Computed values

crystal	case	functional	remark	result
zinc-blende GaP	Vac_P, charge -3, atom: Ga with 3 P at 2.42 to 2.57 Å and 2 Ga at 2.84 Å, 1.8 Å from the defect	r2SCAN ΔSCF	such values missed their lab check, which had only other elements; metastable, as the same atoms form a lower defect; one k-point can split like atoms by about 0.3 eV	Ga 2p BE shift vs. pristine crystal -1.67 eV; initial-state Ga 2p binding-energy shift with respect to the pristine crystal -1.49 eV; final-state term of the Ga 2p CLS (referenced to the defect-free bulk) -0.18 eV
clean platinum (111) surface	ordered monolayer of the carboxylic acid C9H18O2 (R-COOH → RCOO* + ½ H2, R = octyl), 5 molecules/nm², 1 per cell	r2SCAN+rVV10 on rev-vdW-DF2 geometries	not checked against measurements	ΔE_rxn per molecule (vs uncoated surface + gas, negative if favourable) -1.00 eV; work function of the unfunctionalized surface 5.84 eV
the reaction CH3CHCH2* → CH2CHCH2* + H* on Si-terminated IrSi(011) (axes b < a < c) precovered with 15.3 Si per nm²	1.57 nm² cell	r2SCAN+rVV10//rev-vdW-DF2	not checked against measurements; the surface itself rearranges; an adsorbed state may be short-lived; the layer is metastable	Δ_rE for separately adsorbed species -0.15 eV
amorphous InGaZnO_x (In/Ga/Zn molar ratio 3/2/1)	O atom (bonded to 4 In; 3.41 Å from the defect) at an O vacancy (charge +2; the missing O was bonded to 4 In; nearest metals In at 2.2 Å, In at 2.4 Å, In at 2.5 Å, In at 2.5 Å and In at 3.0 Å)	r2SCAN	not checked against measurements; a learned potential made the glass; without the cell's charged background, about 0.2 eV higher per unit of positive charge; with the core hole its sign may differ	initial-state contribution to the O 1s binding energy shift from the average over O atoms in the defect-free film 0.61 eV; defect-induced initial-state shift in the O 1s binding energy of the same atom 0.30 eV